formula & case & functional & remark & result \\
\hline
aqueous cleavage of the In-O bond of In(OH)2(H2O)-OSi(OH)3 (a cluster model of a silicate of In) by acid hydrolysis with H3O⁺ & 3 further explicit waters, etchant at 1 mol/L, hydrolysis & ωB97M-V/SMD//B3LYP-D4 & this method missed its lab check; includes the metal's uptake of water; the metal may hold too few waters; forms with a further bridge, which can be much lower, were left out & G$_{rel}$ of the reactant complex (RC) at 25 °C, with the infinitely separated reactants set to zero -58.4 kJ/mol; activation free energy ΔG‡ for breaking the In-O bond at 25 °C (referenced to infinitely separated reactants) -16.2 kJ/mol; Gibbs free energy of the product complex relative to the separated reactants at 25 °C -22.2 kJ/mol \\
the aqueous cleavage of the Ge-Si bond of GeF3-SiH3 (a cluster model of SiGe) by OH⁻ & 3 further explicit waters, etchant at 1 mol/L, associative path & LC-ωPBE-D3(BJ)/SMD//B3LYP-D4 & this method missed its lab check & G$_{rel}$ of the reactant complex (RC) at 25 °C, with the infinitely separated reactants set to zero 38.8 kJ/mol; Gibbs free energy change for forming the intermediate adduct from the separated reactants at 25 °C -64.5 kJ/mol; Gibbs energy of the second transition state relative to the separated reactants (Ge-O forms, Ge-Si breaks and H transfer, 25 °C) 95.9 kJ/mol; Gibbs free energy of the product complex relative to the separated reactants at 25 °C -90.7 kJ/mol \\
cleavage of the Si–N bond of the silicon nitride cluster model Si(NH$_{2}$)$_{3}$-NHSiH$_{3}$ by H$_{2}$SO$_{4}$ in aqueous solution & 3 further explicit waters, etchant at 1 mol/L, its parts already together, associative path & ωB97M-V/C-PCM//B3LYP-D4 & this method missed its lab check & G$_{rel}$ of the reactant complex (RC) at 25 °C, with the infinitely separated reactants set to zero -37.1 kJ/mol; free energy of the Si–O bond-forming transition state TS1 relative to the isolated reactants at 25 °C -33.8 kJ/mol; Gibbs free energy at 25 °C of adduct intermediate Int1 referenced to the infinitely separated reactants -41.5 kJ/mol; relative free energy at 25 °C of the adduct formed as the second intermediate, with the sum of the isolated reactants set to zero -99.0 kJ/mol; Gibbs free energy of TS3 (H transfer) relative to the separated reactants at 25 °C -97.2 kJ/mol; Gibbs free energy of the third intermediate (adduct) relative to the separated reactants at 25 °C -95.6 kJ/mol \\
the aqueous cleavage of the Zr-N bond of ZrF3-NHZr(OH)3 (a cluster model of the oxidised surface of a nitride of Zr) by HF2⁻ & 3 further explicit waters, etchant at 1 mol/L, a path on which the metal first binds the new group & r2SCAN-D4/SMD//B3LYP-D4 & this method missed its lab check; includes the metal's uptake of water; the metal may hold too few waters; forms with a further bridge, which can be much lower, were left out & G$_{rel}$ of the reactant complex (RC) at 25 °C, with the infinitely separated reactants set to zero -144.8 kJ/mol; free energy of the Zr–F bond-forming transition state TS1 relative to the isolated reactants at 25 °C -124.8 kJ/mol; relative Gibbs energy of intermediate 1 (bond intact, new group other than H2O on the metal center, 25 °C, separated reactants = 0) -200.0 kJ/mol; free energy of the second transition state (formation of the Zr–F bond) relative to the isolated reactants at 25 °C -160.6 kJ/mol; Gibbs energy of the 2nd intermediate with respect to the infinitely separated reactants at 25 °C (bond retained, new group other than water coordinated to the metal) -236.5 kJ/mol; ΔG(TS3, Zr–N cleavage) vs. separated reactants at 25 °C -159.9 kJ/mol \\
aqueous cleavage of the Ge-O bond of Ge(OH)3-OH by H2O2 (keeping its O-O bond) & 3 further explicit waters, etchant at 1 mol/L, associative path & PBE0-D3(BJ)/SMD//B3LYP-D4 & this method missed its lab check & G$_{rel}$ of the reactant complex (RC) at 25 °C, with the infinitely separated reactants set to zero 14.0 kJ/mol; G$_{rel}$ of the 1st TS (Ge–O formation with 2-fold H transfer, 25 °C, separated reactants as reference) 62.6 kJ/mol; Gibbs free energy at 25 °C of adduct intermediate Int1 referenced to the infinitely separated reactants 50.3 kJ/mol; relative free energy at 25 °C of the adduct formed as the second intermediate, with the sum of the isolated reactants set to zero 40.6 kJ/mol; ΔG(TS3, Ge–O cleavage) vs. separated reactants at 25 °C 47.8 kJ/mol; Gibbs free energy of the product complex relative to the separated reactants at 25 °C 28.4 kJ/mol \\
the aqueous cleavage of the As-O bond of As(OH)2-OAs(OH)2 (a cluster model of the native oxide of a III-V compound of As) by F⁻ & 3 further explicit waters, etchant at 1 mol/L, associative path & PBE0-D3(BJ)/SMD//B3LYP-D4 & this method missed its lab check & G$_{rel}$ of the reactant complex (RC) at 25 °C, with the infinitely separated reactants set to zero 9.5 kJ/mol; Gibbs free energy change for forming the intermediate adduct from the separated reactants at 25 °C 54.9 kJ/mol; G$_{rel}$(TS2) at 25 °C (As–O bond rupture, isolated reactants = 0) 62.0 kJ/mol; Gibbs free energy of the product complex relative to the separated reactants at 25 °C 29.8 kJ/mol \\
the aqueous oxidation of the Si-Si bond of Si(BH3⁻)(SiH3)(OH)-SiH3 (a cluster model of silicon with boron) by HO2⁻ & 3 further explicit waters, etchant at 1 mol/L, multistep oxidation & LC-ωPBE-D3(BJ)/SMD//B3LYP-D4 & this method missed its lab check; continuum solvation is poor at so high a charge & G$_{rel}$ of the reactant complex (RC) at 25 °C, with the infinitely separated reactants set to zero 17.5 kJ/mol; free energy of the Si–O bond-forming transition state TS1 relative to the isolated reactants at 25 °C 42.7 kJ/mol; free energy of the intermediate before bond cleavage with respect to the isolated reactants at 25 °C 38.8 kJ/mol; G$_{rel}$ of TS2 (Si–O formation, Si–Si and O–O scission, 25 °C, zero at isolated reactants) 84.3 kJ/mol; Gibbs free energy of the product complex relative to the separated reactants at 25 °C -498.7 kJ/mol \\
reaction of the F⁻ anion with the silicon nitride model compound Si(OH)$_{3}$-N(SiH$_{3}$)$_{2}$ to break the Si–N bond under aqueous conditions & 3 further explicit waters, etchant at 1 mol/L, associative path & r2SCAN-D4/SMD//B3LYP-D4 & this method missed its lab check & G$_{rel}$ of the reactant complex (RC) at 25 °C, with the infinitely separated reactants set to zero 1.7 kJ/mol; free energy of the Si–F bond-forming transition state TS1 relative to the isolated reactants at 25 °C 36.6 kJ/mol; Gibbs free energy at 25 °C of adduct intermediate Int1 referenced to the infinitely separated reactants 23.3 kJ/mol; ΔG of TS2 vs. separated reactants (H transfer, 25 °C) 65.9 kJ/mol; relative free energy at 25 °C of the adduct formed as the second intermediate, with the sum of the isolated reactants set to zero 68.7 kJ/mol; Gibbs free energy of the product complex relative to the separated reactants at 25 °C -8.2 kJ/mol \\
the aqueous cleavage of the In-N bond of [In(OH)3-NH2]⁻ (a cluster model of InN in an alkali) by acid hydrolysis with H3O⁺ & 3 further explicit waters, etchant at 1 mol/L, hydrolysis & ωB97M-V/C-PCM//B3LYP-D4 & this method missed its lab check; includes the metal's uptake of water; the metal may hold too few waters & G$_{rel}$ of the reactant complex (RC) at 25 °C, with the infinitely separated reactants set to zero -136.3 kJ/mol; activation free energy ΔG‡ for breaking the In-N bond at 25 °C (referenced to infinitely separated reactants) -89.2 kJ/mol; Gibbs free energy of the product complex relative to the separated reactants at 25 °C -113.0 kJ/mol \\
Si-N cleavage reaction in silicon nitride wet etching by aqueous OH⁻ (model cluster Si(NH$_{2}$)(OH)$_{2}$-NHSiH$_{3}$) & 3 further explicit waters, etchant at 1 mol/L, associative path & ωB97M-V/C-PCM//B3LYP-D4 & this method missed its lab check & G$_{rel}$ of the reactant complex (RC) at 25 °C, with the infinitely separated reactants set to zero -1.3 kJ/mol; free energy of the Si–O bond-forming transition state TS1 relative to the isolated reactants at 25 °C 44.9 kJ/mol; Gibbs free energy at 25 °C of adduct intermediate Int1 referenced to the infinitely separated reactants 16.3 kJ/mol; ΔG of TS2 vs. separated reactants (H transfer, 25 °C) 37.8 kJ/mol; relative free energy at 25 °C of the adduct formed as the second intermediate, with the sum of the isolated reactants set to zero 8.0 kJ/mol; Gibbs free energy of TS3 (H transfer) relative to the separated reactants at 25 °C 13.0 kJ/mol \\
aqueous cleavage of the Si-O bond of Si(CH3)2-O in the ring Si(CH3)2O(SiH2O)2 (a cluster model of a low-k organosilicate) by HF & 3 further explicit waters, etchant at 1 mol/L, associative path & ωB97M-V/SMD//B3LYP-D4 & this method missed its lab check & G$_{rel}$ of the reactant complex (RC) at 25 °C, with the infinitely separated reactants set to zero 31.6 kJ/mol; Gibbs free energy change for forming the intermediate adduct from the separated reactants at 25 °C 91.1 kJ/mol; Gibbs free energy of the product complex relative to the separated reactants at 25 °C 4.2 kJ/mol \\
aqueous cleavage of the Si-O bond of Si(CH3)3-OSi(OH)3 (a cluster model of a silylated oxide or low-k film) by H2SO4 & 3 further explicit waters, etchant at 1 mol/L, its parts already together, direct path with no adduct & LC-ωPBE-D3(BJ)/SMD//B3LYP-D4 & this method missed its lab check & G$_{rel}$ of the reactant complex (RC) at 25 °C, with the infinitely separated reactants set to zero 17.4 kJ/mol; G(TS) − G(separated reactants) at 25 °C for forming Si-O, breaking Si-O and transferring 2 H 101.6 kJ/mol; Gibbs free energy of the product complex relative to the separated reactants at 25 °C 25.0 kJ/mol \\